DFT results

Formula	Space group	Case	Theory	Remark	Result
amorphous ZrSiO4	-	reaction Si-O + H2 → Si-H + H-O of one molecule with one Si-O bond, at one 1.61 Å bond picked for a low transition state, with the attacked Si bonded to 4 O, and the leaving O to 1 Si and 1 Zr at an angle of 126° to the bond	transition-state theory on r2SCAN+rVV10	not checked against measurements; a learned potential made the glass; other bonds change too; the search is unsure in glasses with a metal; rough, as the saddle's unstable mode wasn't resolved; the attacked bond doesn't fully break; no tunnelling or back reaction	log10 of the first-order rate constant in s⁻¹ at 400 °C for a molecule adjacent to the bond 0.2; log10 of the reaction rate per bond in s⁻¹ at 400 °C, in equilibrium with the gas at 1 bar -4.8; log10 of the first-order rate constant in s⁻¹ at 900 °C for a molecule adjacent to the bond 4.7; log10 of the reaction rate per bond in s⁻¹ at 900 °C, in equilibrium with the gas at 1 bar 0.0
gaseous Ru(NH2)2Cl4	-	-	r2SCAN-D4//ωB97X-D3(BJ)	the singlet is spin-contaminated, so the true gap may be twice this; spin-contaminated; a species has a lower, rearranged form	relative energy of the singlet (triplet taken as zero) 2.5 kJ mol⁻¹
ordered Hf0.5Zr0.5O2	Pc, monoclinic	pair made of a lanthanum dopant on a hafnium site and a nitrogen dopant on an oxygen site, C1-symmetry defect of charge 0 at a 4-fold coordinated oxygen site, polar orthorhombic structure with alternating (001) layers of hafnium and zirconium	PBEsol at r2SCAN's lattice	-	N–O bond length at the defect 1.501 Å
Re_3 cluster supported on a MoSe2 monolayer	-	-	r2SCAN+rVV10	this method missed its lab check; reactions weren't searched for, so a lower one may exist	relative energy of the surface-bond-cleaving geometry versus the lowest-lying intact geometry -2.49 eV